DFT results

optB88-vdW//r2SCAN+rVV10 gives bis(ethylcyclopentadienyl)ruthenium adsorbed on a full inhibitor layer of 1,2,4-triazole (bound by triazole → C2H2N3* + ½ H2; 5.4 per nm²), less one molecule per cell, on Cu(111) (clean surface) (1.48 nm² cell) (remark: not checked against measurements) a molecular adsorption energy (negative if bound) of -0.94 eV.
optB88-vdW//r2SCAN+rVV10 predicts that tetraisopropoxohafnium adsorbed on OH-terminated amorphous HfO2 (6.7 OH nm⁻²) (2.39 nm² cell) (remark: not checked against measurements; one patch of a glass that a learned potential made) has a molecular adsorption energy (negative if bound) of -3.36 eV.
rev-vdW-DF2//r2SCAN+rVV10 gives methoxo(methyl)bis(methylcyclopentadienyl)hafnium adsorbed on a full inhibitor layer of butanethiol (bound by BuSH → C4H9S* + ½ H2; 6.1 per nm²), less one molecule per cell, on W(110) (clean surface) (1.48 nm² cell) (remark: not checked against measurements; the reference layer relaxed to a lower form) a molecular adsorption energy (negative if bound) of -0.63 eV.
rev-vdW-DF2//r2SCAN+rVV10 gives tetrakis(dimethylamido)hafnium adsorbed on a full inhibitor layer of 1-hexene (bound by BuCHCH2 → C6H11* + ½ H2; 4.4 per nm²), less one molecule per cell, on Ru(0001) (clean surface) (1.57 nm² cell) (remark: not checked against measurements) a molecular adsorption energy (negative if bound) of -0.86 eV.
RPBE//r2SCAN+rVV10 predicts that H2 adsorbed on a full inhibitor layer of methanethiol (bound by MeSH → CH3S* + ½ H2; 6.2 per nm²) on clean (100)-oriented TiN surface (1.78 nm² cell) (remark: r2SCAN+rVV10 missed its lab check on layers' densities and losses) has a molecular adsorption energy (negative if bound) of 0.26 eV.
HSE06-D3(BJ)//r2SCAN+rVV10 gives Co(CO)3(NO) adsorbed on a full inhibitor layer of (dimethylamino)trimethylsilane (bound by SiMe3(NMe2) + H* → SiC3H9* + C2H7N; 2.8 per nm²), less one molecule per cell, on OH-terminated amorphous SiO2 (4.1 OH nm⁻²) (1.45 nm² cell) (remark: not checked against measurements; its electronic state is in doubt; one patch of a glass that a learned potential made; the slab has a lower form) a molecular adsorption energy (negative if bound) of -0.55 eV.
rev-vdW-DF2//r2SCAN+rVV10 predicts that tetrakis(dimethylamido)hafnium adsorbed on θ-TaN(0001) with 1 ML NH on the next-layer N sites (0.89 nm² cell) (remark: not checked against measurements; a structure isn't fully relaxed; its electronic state is in doubt) has a molecular adsorption energy (negative if bound) of -0.79 eV.